First-principles data

Task: estimate the DFT-PBEsol result for hexagonal Li6CSe in No. 187 (under 3 GPa pressure).
Answer: density 2.273 g/cm³, shortest distance from Li to its first shell of neighbours 2.038 Å and change in volume -6.782 %